Calculations on Zr3VN4 (space group Cmmm) with DFT-PBEsol yield an average volume per atom of 11.1 Å3/atom.